ZnCdMgO3 (space group P2_1/m, #11) was studied in r²SCAN, where its density equals 5.52 g/cm³, its energy above competing phases equals 91 meV/atom and its cohesive energy equals 3.99 eV/atom.

SnGeO (space group Ama2, #40) was studied in r2SCAN+rVV10, where its density equals 6.06 g/cm³, its energy above competing phases equals 86 meV/atom, its cohesive energy equals 4.35 eV/atom and its states at Fermi level equals 0.03 per eV per atom.

RuHgCu2Se4 (space group P2_1/c, #14) was studied in r2SCAN+rVV10, where its density equals 7.83 g/cm³, its energy above competing phases equals 177 meV/atom and its cohesive energy equals 3.46 eV/atom.

Experimentally, CdPo (sphalerite, F-43m) has a density of 7.2 g/cm³. CdPo (space group Pnnm, #58) was studied in r²SCAN, where its density equals 7.09 g/cm³ and its cohesive energy equals 1.95 eV/atom.

PdAs2S4 (space group C2/c) was studied in r2SCAN+rVV10, where its density equals 3.90 g/cm³, its energy above competing phases equals 39 meV/atom and its cohesive energy equals 3.49 eV/atom.

W2Mn2O9 (space group C2/c, #15) was studied in r²SCAN, where its density equals 6.99 g/cm³, its energy above competing phases equals 45 meV/atom and its cohesive energy equals 5.88 eV/atom.

In2RuMoSe6 (space group P-1) was studied in r2SCAN+rVV10, where its density equals 6.28 g/cm³, its energy above competing phases equals 198 meV/atom and its cohesive energy equals 3.87 eV/atom.

InHg4AsSe4 (space group R3m, #160) was studied in r2SCAN+rVV10, where its density equals 7.48 g/cm³, its energy above competing phases equals 77 meV/atom, its cohesive energy equals 2.17 eV/atom and its states at Fermi level equals 0.09 per eV per atom.

Within r²SCAN, MgTa2N4 (space group P-3m1) is found to have a density of 8.38 g/cm³, an energy above competing phases of 122 meV/atom and a cohesive energy of 6.43 eV/atom.

La2PtGe2 (space group Cmcm) was studied in r²SCAN, where its density equals 8.25 g/cm³, its energy above competing phases equals 30 meV/atom, its cohesive energy equals 5.34 eV/atom and its states at Fermi level equals 0.36 per eV per atom.

Within r2SCAN+U+rVV10, SnCoF4 (space group P2_1/c, #14) is found to have a density of 5.17 g/cm³.

As measured, TaIr3 (Pm-3m) has a density of 20.6 g/cm³ (approximate). TaIr3 (space group P63/mmc) (no spin) was studied in r²SCAN, where its density equals 21.24 g/cm³, its cohesive energy equals 8.07 eV/atom and its states at Fermi level equals 0.332 per eV per atom.

ThCr2Si2-type Rh2BaAs2 was studied in r²SCAN, where its density equals 7.65 g/cm³, its energy above competing phases equals -102 meV/atom, its cohesive energy equals 4.67 eV/atom and its states at Fermi level equals 0.65 per eV per atom.

NaYbSiO4 (space group Pnma) was studied in r²SCAN, where its density equals 5.38 g/cm³, its energy above competing phases equals -34 meV/atom and its cohesive energy equals 5.78 eV/atom.

Within r²SCAN, MoCaNa2O4 (space group Pmn2_1, #31) is found to have a density of 3.54 g/cm³, an energy above competing phases of 137 meV/atom and a cohesive energy of 4.83 eV/atom.

In2AsN (space group P3, #143) was studied in r2SCAN+rVV10, where its density equals 6.21 g/cm³, its energy above competing phases equals 99 meV/atom, its cohesive energy equals 3.44 eV/atom and its states at Fermi level equals 0.01 per eV per atom.